Relaxed structures from a DFT study of interstitial H in amorphous In-Mg oxide (In:Mg = 5:1)

They can include metastable forms and reference structures, such as a clean host or a free molecule. Learned potentials proposed many of the starting structures, and made any amorphous part.

A periodic cell (HIn50Mg10O85, charge +1), relaxed in r2SCAN:
146
Lattice="12.3236 0 0 0 12.3236 0 0 0 12.3236" pbc="T T T"
O 4.294 5.588 0.021
O 6.392 7.444 0.17
O 9.086 9.318 0.284
In 1.083 6.638 0.44
O 8.886 1.878 0.548
In 6.294 5.289 0.494
O 11.241 6.62 0.475
O 3.337 2.912 0.797
O 11.014 11.481 0.813
O 12.065 3.341 1.2
H 10.12 11.567 1.327
In 11.912 1.007 1.416
O 4.055 0.302 1.53
O 6.407 3.367 1.506
O 2.078 10.199 1.502
Mg 5.846 11.843 1.557
O 4.08 7.776 1.716
O 1.59 1.28 1.792
O 9.194 5.057 1.827
In 12.234 9.782 1.759
O 8.793 11.665 1.825
O 1.768 5.409 1.967
O 0.758 7.826 2.153
Mg 6.084 7.945 2.188
O 6.364 10.067 2.188
In 1.753 3.335 2.3
In 10.097 7.042 2.264
In 4.741 2.261 2.425
In 3.817 5.785 2.418
O 5.992 5.876 2.531
In 8.564 9.733 2.501
In 8.607 1.27 2.653
O 8.159 7.675 2.82
O 0.236 11.556 2.823
In 2.423 11.912 2.821
O 6.469 0.939 2.881
In 10.859 3.829 2.897
In 2.631 8.669 2.927
O 10.619 9.025 2.987
O 10.778 1.486 3.075
O 3.623 3.89 3.312
In 7.443 4.54 3.263
O 8.982 3.185 3.728
O 11.035 5.876 3.674
Mg 0.789 6.125 3.67
O 0.445 3.8 3.927
O 3.609 10.432 3.968
O 2.856 6.821 4.219
O 5.725 8.204 4.184
In 5.734 10.302 4.208
O 1.129 9.102 4.429
In 11.795 0.118 4.486
O 4.177 1.546 4.522
O 7.916 9.866 4.548
O 6.169 3.514 4.707
O 8.456 0.695 4.854
O 1.608 12.27 4.927
In 6.321 1.399 5.05
In 7.766 7.78 5.006
O 8.17 5.632 5.095
In 11.451 9.071 5.101
Mg 4.084 3.628 5.229
In 4.554 7.149 5.507
O 10.719 10.948 5.46
In 9.542 2.375 5.619
In 10.339 5.9 5.747
O 0.312 6.143 5.748
In 2.239 10.329 5.74
O 6.17 11.678 5.768
O 11.432 1.492 5.968
O 9.868 7.895 6.007
In 8.648 11.152 5.997
In 0.518 4.026 6.053
In 2.725 1.207 6.172
O 4.676 5.231 6.319
Mg 1.654 7.456 6.285
O 2.391 3.257 6.373
O 10.726 3.988 6.351
In 6.797 4.664 6.445
O 3.404 8.661 6.48
O 6.45 7.291 6.634
O 7.775 2.65 6.762
O 0.531 9.084 6.845
O 4.705 1.758 7.19
O 3.062 11.627 7.214
O 8.161 9.659 7.529
In 5.118 11.965 7.536
O 9.369 12.149 7.722
In 11.484 0.693 7.871
O 1.304 1.241 8.009
O 2.523 6.724 8.016
O 9.498 5.716 8.133
Mg 9.323 7.89 8.093
In 6.415 8.66 8.205
Mg 4.396 5.647 8.319
In 8.227 1.422 8.398
O 0.426 4.241 8.381
Mg 10.745 4.136 8.502
O 6.312 4.563 8.502
Mg 1.991 3.006 8.586
In 3.398 8.64 8.635
O 5.044 10.145 8.617
O 10.33 2.181 8.749
In 12.303 9.31 8.782
O 6.407 0.459 8.961
In 5.293 2.599 9.028
Mg 8.954 10.697 9.094
O 12.183 11.452 9.053
O 3.576 4.077 9.159
In 2.079 12.02 9.227
In 1.195 5.937 9.348
O 7.688 7.53 9.299
O 10.248 9.2 9.391
In 7.941 5.455 9.535
O 4.83 7.369 9.469
O 1.974 9.847 9.464
O 12.159 7.396 9.665
O 3.865 0.284 10.219
O 7.971 2.422 10.157
O 7.411 10.234 10.455
In 5.507 11.292 10.534
O 9.654 12.031 10.565
O 1.985 2.44 10.679
O 10.716 3.974 10.734
In 9.848 1.923 10.912
O 5.21 2.797 11.059
O 9.245 6.769 11.073
In 11.702 11.549 11.12
In 10.85 8.084 11.198
In 3.439 4.003 11.296
O 1.405 5.099 11.273
In 7.782 8.302 11.275
O 1.525 11.859 11.406
In 0.267 3.31 11.454
O 7.697 4.642 11.479
O 2.307 7.758 11.5
O 4.343 9.807 11.508
O 11.73 1.348 11.615
In 4.399 7.685 11.744
In 2.217 9.865 11.724
O 12.24 9.541 11.838
In 6.969 2.278 12.024
O 6.551 0.067 12.13
In 2.932 1.028 12.111
In 8.405 11.345 12.07
In 9.721 5.073 12.167

A periodic cell (HIn50Mg10O85, charge +1), relaxed in HSE06:
146
Lattice="12.3236 0 0 0 12.3236 0 0 0 12.3236" pbc="T T T"
O 6.385 7.441 0.151
O 9.037 9.342 0.306
In 6.287 5.281 0.466
In 1.088 6.631 0.45
O 11.248 6.638 0.478
O 8.856 1.86 0.557
O 3.314 2.894 0.783
O 11.043 11.488 0.843
O 12.087 3.333 1.224
H 10.145 11.561 1.325
In 11.93 1.006 1.444
O 4.042 0.302 1.522
O 6.391 3.364 1.469
O 2.079 10.189 1.506
Mg 5.83 11.833 1.553
O 4.087 7.767 1.717
O 9.209 5.058 1.809
In 12.24 9.773 1.764
O 8.801 11.658 1.827
O 1.59 1.284 1.854
O 1.784 5.409 1.968
O 0.771 7.824 2.158
Mg 6.091 7.932 2.179
O 6.359 10.072 2.207
In 1.756 3.342 2.318
In 10.095 7.04 2.263
In 4.728 2.259 2.39
In 3.83 5.789 2.422
O 6.01 5.853 2.503
In 8.56 9.737 2.513
In 8.618 1.255 2.645
O 6.467 0.95 2.837
O 8.17 7.683 2.83
In 2.421 11.899 2.823
In 10.868 3.837 2.891
In 2.636 8.659 2.925
O 0.255 11.521 2.857
O 10.626 9.012 2.978
O 10.78 1.464 3.086
O 3.643 3.886 3.291
In 7.445 4.524 3.252
O 8.997 3.183 3.709
O 11.028 5.875 3.668
Mg 0.792 6.155 3.66
O 0.44 3.807 3.928
O 3.597 10.42 3.964
O 2.894 6.815 4.199
O 5.723 8.183 4.174
In 5.723 10.269 4.21
In 11.798 0.104 4.496
O 4.17 1.55 4.51
O 1.145 9.04 4.468
O 7.908 9.863 4.563
O 6.196 3.472 4.706
O 8.416 0.703 4.863
O 1.608 12.262 4.946
In 6.292 1.351 4.973
In 7.757 7.776 5.004
O 8.146 5.627 5.1
In 11.452 9.062 5.098
Mg 4.09 3.614 5.215
O 10.7 10.927 5.419
In 4.554 7.153 5.515
In 9.537 2.375 5.608
In 10.328 5.891 5.727
O 0.319 6.166 5.728
In 2.24 10.329 5.736
O 6.116 11.67 5.743
O 11.378 1.442 5.984
In 0.537 4.077 6.042
O 9.874 7.876 5.997
In 8.663 11.152 6.001
In 2.718 1.208 6.178
O 2.378 3.252 6.348
O 10.746 3.992 6.328
O 4.702 5.228 6.3
Mg 1.636 7.495 6.282
In 6.801 4.614 6.435
O 3.397 8.662 6.479
O 6.431 7.355 6.628
O 7.853 2.702 6.813
O 0.515 9.118 6.852
O 4.664 1.759 7.205
O 3.061 11.627 7.213
O 8.185 9.67 7.535
In 5.112 11.98 7.527
O 9.358 12.16 7.732
In 11.484 0.709 7.899
O 1.306 1.239 8.021
O 2.511 6.734 8.015
Mg 9.332 7.895 8.099
O 9.5 5.71 8.154
In 6.437 8.689 8.206
Mg 4.39 5.648 8.307
In 8.232 1.433 8.417
O 0.425 4.258 8.365
Mg 10.743 4.127 8.491
O 6.307 4.557 8.486
Mg 1.977 3.009 8.591
In 3.406 8.644 8.625
O 5.057 10.156 8.603
O 10.344 2.179 8.789
In 12.314 9.33 8.785
O 6.39 0.491 8.94
In 5.271 2.608 9.017
Mg 8.973 10.7 9.104
O 12.185 11.468 9.076
O 3.566 4.08 9.159
In 2.082 12.014 9.226
In 1.191 5.939 9.342
O 7.685 7.541 9.302
O 10.269 9.202 9.386
In 7.919 5.474 9.507
O 4.816 7.376 9.461
O 1.986 9.848 9.461
O 12.191 7.419 9.663
O 3.855 0.264 10.235
O 7.985 2.386 10.194
O 7.409 10.237 10.449
In 5.5 11.28 10.524
O 9.666 12.022 10.6
O 1.97 2.45 10.689
O 10.721 3.968 10.777
In 9.853 1.923 10.948
O 5.213 2.803 11.041
O 9.264 6.819 11.077
In 11.708 11.561 11.142
In 10.881 8.086 11.182
In 3.434 3.997 11.292
O 1.396 5.106 11.265
In 7.784 8.312 11.281
O 7.702 4.694 11.445
O 1.528 11.855 11.414
In 0.267 3.317 11.483
O 2.306 7.77 11.542
O 4.338 9.798 11.495
O 11.729 1.352 11.655
In 4.394 7.682 11.742
In 2.223 9.867 11.73
O 12.23 9.553 11.848
In 6.95 2.243 12.02
O 6.536 0.044 12.124
In 2.925 1.022 12.102
In 9.708 5.114 12.145
In 8.393 11.343 12.078
O 4.296 5.58 12.322

A periodic cell (In50Mg10O85), relaxed in r2SCAN:
145
Lattice="12.3236 0 0 0 12.3236 0 0 0 12.3236" pbc="T T T"
O 4.304 5.588 0.012
O 6.399 7.451 0.17
O 9.156 9.267 0.339
In 1.085 6.656 0.425
O 8.943 1.883 0.539
In 6.307 5.298 0.49
O 11.243 6.609 0.456
O 10.886 11.482 0.68
O 3.333 2.908 0.79
O 12.056 3.35 1.188
In 11.833 0.918 1.372
O 4.13 0.296 1.525
O 6.423 3.382 1.485
O 2.046 10.214 1.467
In 12.123 9.838 1.644
Mg 6.069 11.878 1.594
O 1.55 1.256 1.739
O 4.048 7.773 1.702
O 9.188 5.07 1.818
O 8.355 11.691 1.893
O 1.751 5.413 1.952
O 0.712 7.875 2.103
In 10.09 7.067 2.239
Mg 6.057 7.953 2.193
O 6.277 10.014 2.209
In 1.728 3.318 2.272
In 4.745 2.263 2.416
In 3.804 5.781 2.405
O 5.98 5.88 2.53
In 8.554 9.753 2.505
In 8.63 1.271 2.666
O 8.152 7.685 2.821
O 0.197 11.54 2.787
In 2.425 11.91 2.764
O 6.463 1.048 2.938
In 10.859 3.839 2.876
In 2.578 8.677 2.888
O 10.604 9.043 2.987
O 10.784 1.493 3.067
O 3.607 3.882 3.293
In 7.44 4.538 3.255
O 8.992 3.197 3.73
O 11.034 5.896 3.651
Mg 0.786 6.117 3.666
O 0.444 3.812 3.916
O 3.565 10.425 3.951
O 2.849 6.805 4.195
O 5.713 8.193 4.202
In 5.694 10.297 4.207
In 11.795 0.129 4.463
O 4.17 1.572 4.548
O 1.144 9.011 4.471
O 7.898 9.866 4.558
O 6.163 3.548 4.717
O 8.466 0.706 4.873
O 1.601 12.267 4.896
In 7.759 7.781 4.994
In 6.32 1.428 5.081
O 8.181 5.639 5.083
In 11.446 9.084 5.075
Mg 4.077 3.639 5.214
O 10.718 10.961 5.434
In 4.532 7.141 5.501
In 9.55 2.386 5.628
In 10.344 5.917 5.726
O 0.309 6.144 5.742
In 2.23 10.334 5.724
O 6.146 11.685 5.759
O 11.454 1.507 5.956
In 0.519 4.027 6.047
O 9.871 7.91 6.001
In 8.647 11.157 5.991
In 2.731 1.204 6.157
O 10.726 4.007 6.345
O 4.662 5.234 6.32
Mg 1.633 7.494 6.254
O 2.392 3.259 6.363
In 6.8 4.696 6.444
O 3.416 8.677 6.47
O 6.46 7.266 6.635
O 7.77 2.659 6.76
O 0.521 9.121 6.847
O 4.718 1.758 7.209
O 3.077 11.626 7.196
O 8.164 9.678 7.538
In 5.132 11.965 7.557
O 9.394 12.156 7.699
In 11.499 0.7 7.86
O 1.329 1.245 7.995
O 2.524 6.745 7.993
O 9.498 5.74 8.129
Mg 9.332 7.915 8.09
In 6.425 8.653 8.192
Mg 4.401 5.657 8.311
In 8.255 1.425 8.395
O 0.441 4.248 8.367
Mg 10.756 4.166 8.495
O 6.321 4.588 8.501
Mg 2.01 3.012 8.574
In 3.42 8.651 8.625
O 5.08 10.147 8.632
O 10.347 2.209 8.708
In 12.317 9.319 8.792
O 6.45 0.456 8.954
In 5.325 2.614 9.027
O 12.22 11.466 9.035
O 3.588 4.09 9.15
Mg 8.957 10.724 9.112
In 2.119 12.027 9.216
In 1.214 5.945 9.335
O 7.699 7.565 9.318
O 10.259 9.218 9.386
O 1.995 9.852 9.447
In 7.948 5.488 9.542
O 4.838 7.361 9.451
O 12.149 7.382 9.631
O 7.992 2.468 10.132
O 3.922 0.276 10.205
O 7.509 10.281 10.537
O 9.682 12.103 10.48
In 5.603 11.312 10.583
O 2.016 2.443 10.665
O 10.743 4 10.713
In 9.876 1.955 10.879
O 5.234 2.814 11.056
O 9.237 6.773 11.073
In 11.742 11.575 11.096
In 10.852 8.076 11.179
In 3.455 4.003 11.286
O 1.421 5.107 11.261
In 7.802 8.35 11.308
O 1.572 11.865 11.375
In 0.294 3.317 11.456
O 7.709 4.651 11.475
O 2.322 7.752 11.47
O 4.369 9.799 11.467
O 11.763 1.382 11.571
In 4.413 7.686 11.732
In 2.245 9.865 11.703
O 12.278 9.517 11.765
In 7.004 2.27 12.012
O 6.649 0.108 12.108
In 2.976 1.018 12.101
In 9.732 5.072 12.158
In 8.69 11.423 12.181

A periodic cell (HIn50Mg10O85, charge -1), relaxed in r2SCAN:
146
Lattice="12.3236 0 0 0 12.3236 0 0 0 12.3236" pbc="T T T"
O 4.384 5.529 0.011
O 6.486 7.405 0.206
In 1.148 6.595 0.405
O 8.885 1.614 0.467
In 6.404 5.271 0.527
O 11.349 6.502 0.508
O 9.537 8.77 0.47
O 10.82 11.45 0.71
O 3.255 2.989 0.859
O 11.869 3.391 1.131
In 11.664 0.981 1.379
O 2.139 10.278 1.433
O 6.435 3.338 1.529
O 4.026 0.386 1.621
O 4.139 7.725 1.603
In 12.179 9.807 1.623
Mg 5.93 11.848 1.649
O 1.401 1.275 1.695
O 9.093 5.148 1.802
O 1.716 5.43 2.028
O 8.239 11.568 1.983
In 9.984 7.166 2.1
O 0.899 7.955 2.076
Mg 6.112 8.022 2.229
In 1.652 3.354 2.305
O 5.925 10.052 2.294
In 3.834 5.763 2.387
In 4.733 2.301 2.482
O 6.022 5.875 2.551
In 8.509 1.199 2.776
In 2.776 8.725 2.785
O 0.193 11.448 2.818
In 2.331 11.935 2.795
In 10.828 3.986 2.88
O 8.151 7.897 2.893
O 6.386 1.017 3.005
O 10.765 8.958 3.003
In 8.888 9.935 2.98
O 10.606 1.292 3.091
O 3.585 3.89 3.344
In 7.428 4.527 3.327
O 11.053 6.006 3.571
O 9.009 3.187 3.68
Mg 0.818 6.607 3.68
O 0.284 3.381 3.887
O 3.386 10.358 4.03
O 2.945 6.887 4.051
O 5.629 8.146 4.264
In 5.57 10.268 4.293
In 11.699 0.033 4.471
O 4.146 1.613 4.667
O 7.691 9.822 4.713
O 10.148 10.923 4.747
O 1.554 0 4.805
O 6.179 3.544 4.797
O 0.942 8.586 4.864
O 8.3 0.78 5.032
In 7.698 7.725 5.023
O 8.224 5.628 5.085
In 11.319 9.221 5.146
In 6.222 1.412 5.232
Mg 4.081 3.659 5.258
In 9.556 2.419 5.606
O 0.44 5.911 5.591
In 4.42 7.135 5.565
In 10.485 5.967 5.689
In 2.065 10.3 5.746
O 6.05 11.628 5.832
O 11.422 1.454 5.932
In 0.527 3.865 5.932
O 9.851 7.912 5.985
In 2.66 1.145 6.131
In 8.431 11.143 6.107
O 10.762 4.016 6.284
O 2.424 3.212 6.4
O 4.637 5.225 6.368
In 6.832 4.745 6.503
Mg 1.467 7.322 6.471
O 3.179 8.591 6.555
O 0.048 10.551 6.589
O 6.444 7.163 6.667
O 7.986 2.868 6.912
O 3.112 11.628 7.101
O 5.293 1.721 7.304
O 8.227 9.561 7.613
O 9.545 12.037 7.64
In 5.156 11.908 7.738
In 11.552 0.605 7.812
O 0.048 7.643 7.83
O 1.371 1.253 7.98
O 9.579 5.739 8.134
O 2.589 6.573 8.134
Mg 9.466 7.886 8.125
In 6.472 8.524 8.236
In 8.259 1.3 8.279
Mg 10.725 4.076 8.391
O 0.403 4.234 8.395
Mg 4.384 5.611 8.376
In 12.265 9.572 8.497
Mg 2.017 3.052 8.564
O 6.371 4.686 8.574
O 5.07 9.95 8.603
O 10.333 2.117 8.672
In 3.405 8.535 8.701
O 7.009 12 8.825
In 5.484 2.745 9.109
O 3.687 3.958 9.146
In 0.891 6.114 9.198
Mg 8.807 10.749 9.175
O 12.295 11.576 9.18
In 2.213 12.02 9.17
O 7.791 7.563 9.413
O 1.949 9.824 9.354
O 4.881 7.278 9.522
O 10.39 9.175 9.46
In 8.065 5.482 9.587
O 4.226 0.153 9.679
O 7.785 2.271 10.045
H 12.196 7.01 10.393
O 9.684 12.069 10.501
In 5.717 11.181 10.58
O 2.023 2.396 10.695
O 10.68 3.898 10.663
In 9.813 1.898 10.779
O 7.656 10.197 10.882
O 9.38 6.616 11.014
O 5.152 2.701 11.136
O 1.43 5.074 11.192
In 11.751 11.568 11.151
In 3.429 4.005 11.277
In 10.928 8.081 11.271
O 1.764 11.886 11.316
In 0.266 3.313 11.393
In 7.986 8.233 11.438
O 4.402 9.761 11.428
O 7.772 4.513 11.5
O 2.372 7.742 11.466
O 11.73 1.368 11.584
In 4.49 7.635 11.718
In 2.291 9.849 11.67
O 0.062 9.564 11.794
In 6.954 2.225 12.038
O 6.54 0.078 12.162
In 9.843 4.992 12.201
In 2.793 1.104 12.29
In 8.658 11.602 12.276

A periodic cell (HIn50Mg10O85, charge -1), relaxed in HSE06:
146
Lattice="12.3236 0 0 0 12.3236 0 0 0 12.3236" pbc="T T T"
In 2.584 1.11 0.008
O 4.386 5.491 0.043
O 6.47 7.388 0.209
O 8.933 1.541 0.395
O 9.508 8.855 0.427
In 6.426 5.262 0.537
In 1.116 6.584 0.462
O 11.332 6.557 0.557
O 11.15 11.591 0.847
O 3.221 2.94 0.877
O 11.345 3.543 0.96
In 11.367 1.366 1.155
O 2.121 10.372 1.402
O 6.459 3.313 1.539
O 1.153 1.294 1.618
O 4.155 7.734 1.584
Mg 5.808 11.86 1.641
O 3.917 0.434 1.678
In 12.253 9.893 1.672
O 8.998 5.26 1.83
O 8.264 11.562 1.967
O 1.711 5.378 2.05
In 9.953 7.227 2.08
O 0.97 7.99 2.103
Mg 6.108 8.033 2.239
In 1.698 3.3 2.334
O 5.821 10.082 2.312
In 4.757 2.319 2.433
In 3.829 5.758 2.363
O 5.999 5.848 2.553
In 2.828 8.78 2.726
In 2.265 11.962 2.829
In 8.475 1.152 2.859
In 10.734 4.174 2.856
O 8.14 7.966 2.886
O 10.759 8.998 2.928
O 6.348 0.994 3.017
O 10.557 1.158 3.021
In 8.912 9.973 3.009
O 3.599 3.842 3.35
In 7.439 4.552 3.361
O 0.458 10.83 3.506
O 11.055 6.109 3.602
O 9.031 3.173 3.664
O 0.163 3.393 3.704
Mg 0.876 6.665 3.734
O 3.016 6.9 4.001
O 3.341 10.374 4.068
In 11.74 0.097 4.346
O 5.66 8.164 4.283
In 5.57 10.268 4.315
O 1.484 0.717 4.435
O 7.696 9.845 4.716
O 10.154 10.964 4.74
O 6.237 3.559 4.841
O 4.206 1.674 4.904
In 7.758 7.745 5.026
O 0.926 8.381 4.997
In 11.421 9.309 5.001
O 8.283 0.825 5.094
O 8.261 5.658 5.071
In 6.23 1.413 5.247
Mg 4.099 3.672 5.281
In 4.463 7.099 5.535
In 9.585 2.465 5.616
O 0.519 5.79 5.592
In 0.517 3.732 5.705
In 10.594 6.027 5.741
In 2.082 10.082 5.751
O 6.034 11.622 5.824
O 11.405 1.427 5.903
O 9.934 7.964 5.941
In 2.568 1.12 6.092
In 8.487 11.107 6.115
O 10.855 4.04 6.28
O 2.363 3.229 6.411
O 4.664 5.223 6.394
In 6.91 4.786 6.53
Mg 1.469 7.181 6.568
O 3.197 8.458 6.581
O 0.148 10.519 6.568
O 6.497 7.152 6.651
O 8.183 3.054 6.993
O 3.074 11.591 6.968
O 5.821 1.641 7.474
O 8.254 9.532 7.608
In 5.16 11.847 7.714
O 9.462 12.074 7.664
In 11.51 0.583 7.793
O 0.07 7.568 7.914
O 1.376 1.232 7.952
O 9.615 5.786 8.109
Mg 9.494 7.896 8.107
In 8.039 1.286 8.153
O 2.59 6.513 8.231
In 6.51 8.487 8.236
Mg 10.682 4.064 8.357
Mg 4.414 5.604 8.402
Mg 2.065 3.053 8.502
In 12.262 9.539 8.471
O 5.058 9.867 8.501
O 10.342 2.092 8.607
O 6.445 4.74 8.605
In 3.423 8.494 8.717
O 0.384 4.156 8.791
O 6.995 11.866 8.879
O 3.742 3.922 9.137
In 2.188 11.972 9.104
In 5.588 2.838 9.175
Mg 8.773 10.744 9.195
O 12.263 11.553 9.159
In 0.917 6.14 9.334
O 1.946 9.788 9.316
O 7.822 7.557 9.438
O 10.415 9.142 9.448
O 4.199 0.066 9.555
In 8.171 5.486 9.633
O 4.887 7.256 9.557
O 7.728 2.177 10.005
O 10.487 3.919 10.533
H 12.191 7.003 10.507
In 9.757 1.855 10.629
In 5.69 11.174 10.56
O 9.717 11.976 10.591
O 2.053 2.391 10.676
In 0.201 3.375 10.891
O 7.597 10.175 10.918
O 9.368 6.59 11.113
O 5.186 2.743 11.171
In 11.799 11.595 11.184
O 1.764 11.869 11.249
In 3.42 3.967 11.299
O 1.432 5.053 11.283
In 10.904 8.108 11.297
O 11.718 1.469 11.383
O 4.365 9.743 11.376
O 7.779 4.46 11.527
O 2.355 7.724 11.515
In 7.97 8.219 11.455
In 2.262 9.831 11.642
In 4.478 7.611 11.724
O 0.055 9.571 11.813
In 6.985 2.228 12.044
O 6.481 0.084 12.179
In 9.889 4.917 12.257
In 8.566 11.59 12.265

A periodic cell (In50Mg10O85), relaxed in r2SCAN:
145
Lattice="12.3236 0 0 0 12.3236 0 0 0 12.3236" pbc="T T T"
In 2.68 1.05 0.016
O 4.287 5.507 0.011
O 6.405 7.356 0.155
O 9.192 9.259 0.263
In 6.32 5.208 0.446
O 8.994 1.748 0.453
In 1.082 6.651 0.499
O 11.27 6.72 0.465
O 11.19 11.575 0.82
O 3.25 2.907 0.87
O 11.832 3.484 1.006
In 11.513 1.303 1.171
O 2.096 10.311 1.382
O 6.447 3.315 1.49
O 4.016 0.338 1.622
O 4.091 7.74 1.553
Mg 5.949 11.844 1.601
O 1.276 1.172 1.718
In 12.212 9.887 1.675
O 9.184 5.128 1.812
O 8.355 11.64 1.846
O 1.679 5.42 2.047
In 1.648 3.329 2.234
Mg 6.08 7.915 2.183
O 0.86 7.974 2.159
O 6.192 10.01 2.241
In 10.06 7.071 2.267
In 3.801 5.748 2.366
In 4.745 2.275 2.49
O 5.982 5.826 2.478
In 8.585 9.793 2.633
In 8.559 1.173 2.758
In 10.826 3.979 2.838
O 8.122 7.72 2.806
In 2.747 8.73 2.763
O 10.593 9.014 2.836
In 2.351 11.91 2.829
O 6.419 0.985 2.95
O 10.677 1.271 3.038
O 3.556 3.872 3.315
In 7.441 4.527 3.274
O 0.449 10.746 3.491
O 9.03 3.169 3.652
O 11.145 5.954 3.655
O 0.264 3.323 3.776
Mg 0.868 6.597 3.824
O 2.968 6.893 4.013
O 3.438 10.33 4
O 5.647 8.13 4.203
In 5.636 10.23 4.251
In 11.804 0.084 4.368
O 4.213 1.633 4.629
O 7.785 9.788 4.603
O 1.619 0.225 4.723
O 6.187 3.554 4.721
O 10.256 11.041 4.8
In 11.365 9.322 4.937
O 8.337 0.786 4.98
In 7.759 7.717 5.002
O 0.86 8.358 5.027
O 8.247 5.62 5.053
In 6.274 1.43 5.193
Mg 4.088 3.671 5.223
In 4.423 7.145 5.539
In 9.589 2.411 5.581
O 0.479 5.761 5.734
In 2.029 10.245 5.669
O 6.097 11.62 5.75
In 0.496 3.667 5.795
In 10.553 5.954 5.788
O 11.508 1.502 5.888
O 9.935 7.916 5.946
In 8.524 11.137 6
In 2.77 1.159 6.137
O 10.793 3.978 6.341
O 4.664 5.224 6.332
O 2.414 3.225 6.4
In 6.831 4.741 6.439
O 3.162 8.569 6.529
Mg 1.423 7.229 6.623
O 6.439 7.196 6.615
O 0.133 10.484 6.621
O 7.947 2.837 6.818
O 3.122 11.59 7.021
O 5.204 1.744 7.243
O 8.252 9.568 7.514
In 5.17 11.91 7.638
O 9.571 12.05 7.603
In 11.574 0.588 7.761
O 1.397 1.248 7.956
O 9.627 5.752 8.099
O 2.69 6.542 8.118
Mg 9.465 7.898 8.068
In 8.272 1.315 8.208
O 0.14 7.502 8.239
In 6.504 8.577 8.165
Mg 10.764 4.089 8.421
Mg 4.471 5.601 8.361
Mg 2.076 3.034 8.518
O 6.399 4.657 8.52
In 12.28 9.555 8.506
O 5.073 9.966 8.539
O 10.338 2.113 8.633
In 3.447 8.55 8.648
O 7.006 12.051 8.708
O 0.428 4.147 8.828
In 5.496 2.713 9.086
Mg 8.792 10.775 9.068
In 2.221 11.993 9.099
O 3.706 3.973 9.157
O 12.29 11.571 9.165
O 7.791 7.509 9.291
O 1.977 9.817 9.333
In 1.158 6.08 9.383
O 10.371 9.18 9.406
In 8.096 5.45 9.526
O 4.898 7.294 9.537
O 4.229 0.18 9.588
O 7.759 2.252 10.003
In 5.63 11.183 10.495
O 9.694 12.005 10.54
O 10.526 3.964 10.593
O 7.487 10.149 10.592
In 9.764 1.891 10.721
O 2.056 2.399 10.721
In 0.217 3.383 11.024
O 5.232 2.759 11.129
O 9.344 6.754 11.052
In 11.806 11.62 11.155
O 1.761 11.872 11.25
In 3.448 3.926 11.29
O 1.337 5.162 11.277
In 7.782 8.229 11.291
In 10.718 8.311 11.341
O 11.733 1.454 11.385
O 2.248 7.701 11.39
O 4.346 9.741 11.395
O 7.783 4.583 11.458
In 2.245 9.83 11.617
In 4.406 7.608 11.678
O 0.011 9.532 11.766
In 7 2.172 12.037
O 6.558 0.024 12.096
In 8.575 11.365 12.144
In 9.822 5.059 12.173
